According to HSE06@PBE, a sheet of HfZrS4 (P2/m) (3 layers) has a theoretical lowest direct bandgap of 1.963 eV. According to PBE+D3(BJ), the (1 0 0) surface plane of PbFCl-type BaFI (9.2 Å thin film) has a theoretical lowest direct bandgap of 3.708 eV. According to revPBE+D3(BJ), the (10-10) surface plane of rhombohedral ordered Mg0.5Zn0.5Se (#166) (4.4 Å thin film) (remark: doubtful: the gap is so narrow that the bands may be crossed or inverted) has a theoretical lowest direct bandgap of 0.075 eV. At the HSE level, the (1 1 0) surface plane of cubic KH (#225) (4.0 Å thin film) shows a theoretical lowest direct bandgap of 3.644 eV.